Calculated properties

(10-10)-oriented Al1 N1 surface by r2SCAN+rVV10 -> surface energy σ 2.6 J m-2